Simulation summary

[r²SCAN] Bi3ScO6 [R-3, no. 148]: shear modulus = 35.5 GPa, Young's modulus = 91.9 GPa, Poisson ratio = 0.29, density = 7.95 g/cm³, hydrostatic bulk modulus = 73.9 GPa, universal anisotropy index = 0.13
[r²SCAN] Hf6GaBi2 [P-62m, no. 189]: states at Fermi level with spin-orbit coupling = 0.29 per eV per atom
[r²SCAN] V3CoNi2 [P4/mmm, no. 123]: interband ε2 (0.5 eV) = 64, interband ε2 (0.75 eV) = 51, interband ε2 (1 eV) = 50, interband ε2 (1.25 eV) = 43, interband ε2 (1.5 eV) = 37, interband ε2 (2 eV) = 29
[r²SCAN] Ba2CaRhO6 [Fm-3m, no. 225]: nearest neighbours (Rh–O) = 1.92 Å, nearest neighbours (Ca–O) = 2.25 Å, nearest neighbours (Ba–O) = 2.96 Å